HfO2 [Pca21], Zr on Hf's site next to interstitial O, charge +1, spin 1/2, about C1 symmetry, nucleus: Hf with 7 O at 2.03 to 2.25 Å, 4.56 Å from the atom with the most spin by DD-PBE0 on HSE06 geometries (remark: this charge is never the stable one; the electron may be partly the host's own) => spin density integrated over the atom's Voronoi cell 0.002 electrons